DFT results

With r2SCAN + SOC, we obtain for tetragonal strontium tin oxide Sr$_{4}$Sn$_{3}$O$_{10}$ [I4/mmm] a valence-band spin-splitting energy of 0.00 meV, a linear spin-splitting coefficient for holes of 0.00 eV Å, a conduction-electron spin splitting of 0.00 meV and a spin-splitting coefficient α for conduction electrons of 0.00 eV Å.

Calculations on triclinic ruthenium arsenide RuAs$_{3}$ [P$\bar{1}$] with r2SCAN + SOC yield a valence-band spin-splitting energy of 0.00 meV, a linear spin-splitting coefficient for holes of 0.00 eV Å, a conduction-electron spin splitting of 0.00 meV and a spin-splitting coefficient α for conduction electrons of 0.00 eV Å.

With r2SCAN + SOC, we obtain for hexagonal Tl$_{3}$SeI [P6$_{3}$/mmc] a valence-band spin-splitting energy of 0.00 meV, a linear spin-splitting coefficient for holes of 0.00 eV Å, a conduction-electron spin splitting of 0.00 meV and a spin-splitting coefficient α for conduction electrons of 0.00 eV Å.

With r2SCAN + SOC, we obtain for monoclinic K$_{6}$AuH$_{2}$F$_{3}$ [C2/m] a valence-band spin-splitting energy of 0.00 meV, a linear spin-splitting coefficient for holes of 0.00 eV Å, a conduction-electron spin splitting of 0.00 meV and a spin-splitting coefficient α for conduction electrons of 0.00 eV Å.

With r2SCAN + SOC, we obtain for triclinic C$_{22}$H$_{20}$N$_{4}$O$_{6}$ [P$\bar{1}$] a valence-band spin-splitting energy of 0.00 meV, a linear spin-splitting coefficient for holes of 0.00 eV Å, a conduction-electron spin splitting of 0.00 meV and a spin-splitting coefficient α for conduction electrons of 0.00 eV Å.

Calculations on rhombohedral C$_{9}$H$_{27}$Ge$_{4}$ [R$\bar{3}$] with r2SCAN + SOC yield a valence-band spin-splitting energy of 0.00 meV, a linear spin-splitting coefficient for holes of 0.00 eV Å, a conduction-electron spin splitting of 0.00 meV and a spin-splitting coefficient α for conduction electrons of 0.00 eV Å.

With r2SCAN + SOC, we obtain for SrLaCuTe3 [Cmcm] a valence-band spin-splitting energy of 0.00 meV, a linear spin-splitting coefficient for holes of 0.00 eV Å, a conduction-electron spin splitting of 0.00 meV and a spin-splitting coefficient α for conduction electrons of 0.00 eV Å.

Calculations on heidornite (Na$_{2}$Ca$_{3}$B$_{5}$O$_{8}$(SO$_{4}$)$_{2}$(OH)$_{2}$Cl) with r2SCAN + SOC yield a valence-band spin-splitting energy of 0.00 meV, a linear spin-splitting coefficient for holes of 0.00 eV Å, a conduction-electron spin splitting of 0.00 meV and a spin-splitting coefficient α for conduction electrons of 0.00 eV Å.